DFT results

Calculations on CsLiSnBr₄Cl₂ [C2] ((001) plane strained biaxially by -3%) with DFT (PBEsol) yield an energy relative to the unstrained cell of 4.638 meV/atom and a mean in-plane stress, positive in tension of -0.748 GPa.
With DFT (PBEsol), we obtain for magnetite (Fe3O4) [Fd-3m] (+3% uniaxial strain along [001], other dimensions held) (remark: doubtful) an energy relative to the unstrained cell of 7.272 meV/atom and a uniaxial stress, positive in tension of 8.179 GPa.